SevenNet-0 (machine-learned potential) run on ordered SrMg0.5Zn0.5 (Fm-3m, #225) (remark: without LO-TO splitting) finished: highest optical phonon frequency at Γ = 134 1/cm
DFT (r2SCAN) run on Ru5Rh (R32, #155), neutral point defect V_{Rh}, 24-atom simulation cell, Ru-rich chemical potentials finished: formation energy E_f = 2.71 eV